1. CaIrLaSr2 in P4/mmm, tetragonal: PBEsol bulk modulus B 34 GPa
2. CuTa2W in Fm-3m, cubic: HSE06 bulk modulus B 220 GPa
3. AlHKSb in R3m, rhombohedral: PET-OMat-S (machine-learned potential) bulk modulus B 24 GPa
4. Hg2Se4TeZn3 in R3m, rhombohedral: Stillinger-Weber (force field) bulk modulus B 64 GPa
5. As3In4P in Pm-3m, cubic: LDA bulk modulus B 78 GPa
6. Al2Ir2La in I4/mmm, tetragonal: PBEsol bulk modulus B 126 GPa
7. RbN3 (rubidium azide) in P4/mmm, tetragonal: PBEsol bulk modulus B 20 GPa [lab value: RbN3 (I4/mcm): bulk modulus 24 GPa]
8. Al3Cu2Ni in P-3m1, trigonal: PET-OMat-S (machine-learned potential) bulk modulus B 133 GPa